First-principles data

A surface Mo atom (bonded to O and 10 Mo, and to C of the adsorbate; 1.1 Å below the adsorbate-free surface's top heavy atom; one of 2 alike) beside intact adsorbed hexafluorobutadiene on Mo(110) with half a monolayer of O adsorbed at three-fold hollows in a (2×1) pattern (at a coverage of 0.89/nm²) was studied in r²SCAN on r²SCAN+rVV10 geometries (remark: a bond of the surface opens), where its ground-state q_Bader(Mo) equals 0.56 e and its net Bader charge of the core-ionized molybdenum atom, core-hole charge included equals 0.11 e.